formula; system; method; remark; activation energy for reaction out of the adsorbed state from the Arrhenius equation at 250 °C [eV]; log10(k/s⁻¹) from the adsorbed state at 250 °C
amorphous Ta₂O₅ with 4.7 OH/nm²; reaction O-H* + MoOCl4 → O-MoOCl3* + HCl, 1.27 nm² slab cell, gas phase at 10 Pa; transition-state theory on ωB97M-V//r2SCAN+rVV10; "r2SCAN+rVV10 missed its lab check on sticking probabilities; a lower path may exist; a proton moves first, over the path's highest saddle; includes a surface proton's move; one patch of a glass that a learned potential made; other bonds change too; the slab has a lower form"; 0.29; 9.7